First-principles data

When neutral V(Pd) (site 4 of 5) in MgSc₃Pd₁₂ (P4/mmm) (32-atom supercell) is calculated with PBEsol, the density of electronic states g(E) within roughly 0.4 eV on either side of the Fermi level is 0.732 states/eV per atom.

We ran vdW-DF2 on Hf₃Ir₂Au₃ (P6̄2m) (remark: doubtful) and found that its density of electronic states g(E) within roughly 0.4 eV on either side of the Fermi level is 0.510 states/eV per atom.

We ran SG4 on Hf₂Se₃ (R3̄) and found that its density of electronic states g(E) within roughly 0.4 eV on either side of the Fermi level is 0.424 states/eV per atom.

We ran HSE06 on neutral V(Ca) in Ca₂PdCuP₂ (P6̄m2) (24-atom supercell) and found that its density of electronic states g(E) within roughly 0.4 eV on either side of the Fermi level is 0.344 states/eV per atom.